transition-state theory on optB88-vdW//r²SCAN+rVV10 run on a-SiO2 slab with 4.1 surface OH per nm², WF6 adsorbed on a full inhibitor layer of acetic acid (bound by AcOH + OH* → C2H3O2* + H2O; 3.4 per nm²), 10 Pa gas pressure, 1.45 nm² cell (remark: not checked against measurements; one patch of a glass that a learned potential made; the slab has a lower form; with estimated vibrations) finished: log10 of the equilibrium fractional coverage of the molecular (non-dissociated) precursor state at 400 °C, ignoring its reactions = -8.7